Simulation summary

Rb2SnF6 in P-3, under +1.8% shear between [0001] and [1-100]; PBE; average electron effective mass 0.71 m_e
CoNi3Si4 in Pm, (010) biaxial strain, ε = +3%; PBEsol; volume 11.8 Å³/atom